Na2GeN2 (I4/mmm), +1.5% biaxial strain in the (100) plane by CHGNet 0.3.0 (machine-learned potential) -> lowest zone-centre optic mode frequency (negative when imaginary) -186.2 1/cm
trigonal N2 S2 Ti3 Zr1 (No. 156) by r2SCAN -> ρ 5.276 g/cm³, mean nearest-neighbour (NN) spacing 2.247 Å, lattice parameter a 3.248 Å, c 11.26 Å, ⟨d$_{NN}$⟩ (N site, 6-fold coordination) 2.165 Å
TaRhSn (F-43m) by PET-OMAD-S (machine-learned potential) -> polycrystalline longitudinal elastic wave velocity v$_{l}$ 4.820 km s⁻¹, speed of sound (shear waves, polycrystal) 2.515 km s⁻¹, Θ$_{D}$ (elastic) 313.6 K
orthorhombic Al$_{2}$ZrO$_{5}$ (aluminum zirconium oxide) (No. 63) by MACE-MPA-0 (machine-learned potential) -> lowest zone-centre optic mode frequency (negative when imaginary) -66.17 1/cm